When a substitutional W impurity at the Zr site in zirconium monotelluride (No. 187) (1 in 18) is calculated with r2SCAN-L (remark: doubtful: it includes the strain energy of another functional's geometry), the ΔE_sub is 4.3 eV.

We ran r2SCAN meta-GGA on Zr4Zn2In5 (No. 10) and found that its a is 7.480 Å, its unit-cell edge length b is 3.221 Å, its length of lattice vector c is 9.551 Å and its β angle of the conventional unit cell is 94.85 deg.

When Sb substituting for Al (6-fold site) in δ-Al3Ni2 (P-3m1) (1 in 18) is calculated with DFT (PBEsol), the near-Fermi-level density of states (DOS, window half-width ≈ 0.4 eV) is 0.267 states/eV per atom.

When Pt3Bi4Te2 (No. 157) is calculated with r2SCAN meta-GGA, the near-Fermi-level density of states (DOS, window half-width ≈ 0.2 eV) is 0.370 states/eV per atom.